Computed values

When monoclinic RbVOI4 (C2/m, monoclinic) is calculated with HSE06+D3(BJ), the computed energy gap is 0.00 eV.